Computed values

Calculations on a bismuth-on-indium substitution (Bi_In) in zincblende InP (F-43m, no. 216) with DD-RSH-CAM yield a ZPL position for hole capture by a center of charge 0 of 0.87 eV, an E_rel (h⁺ capture at q = 0) of 0.19 eV, a mean energy of the phonons coupled to hole capture by a centre of charge 0 of 27 meV, a S (Huang–Rhys, lower bound) for h⁺ capture at q = 0 of 7.0, a classical activation energy for non-radiative capture of a hole by the defect with charge 0 of 0.62 eV and a peak emission energy E_em for hole capture at charge 0 (if radiative) of 0.68 eV.
With binary-encounter-Bethe (BEB) theory on Hartree-Fock orbitals with an ωB97M-V threshold, we obtain for gaseous GeMeF3 (name: trifluoro(methyl)germane) (remark: not checked against measurements) a peak value of the total electron ionisation cross-section Q_ion of 7.64 Å² and an electron energy at the ionization cross section maximum of 104 eV.
With RPBE//rev-vdW-DF2, we obtain for Cp adsorbed on N/Ti-terminated TiN(100) (remark: the same calculation in rev-vdW-DF2 missed its lab check) a formation energy relative to CH4(g) and H2(g) of 6.36 eV.
Calculations on a hydrogen–vacancy defect pair (H_i–V_Sn) in rutile SnO2 (defect charge of -3) with r2SCAN yield an O Bader charge (mean of 2 atoms, 3.3 Å from defect centre) of -1.29 e, a Sn Bader charge (mean of 2 atoms, 3.5 Å from defect centre) of 2.55 e, an O Bader charge (mean of 2 atoms, 3.5 Å from defect centre) of -1.30 e, a Bader charge on a single Sn atom at 3.6 Å from the defect centre of 2.54 e, a Bader charge on a single Sn atom at 3.9 Å from the defect centre of 2.56 e and a Bader charge on a single Sn atom at 4.2 Å from the defect centre of 2.55 e.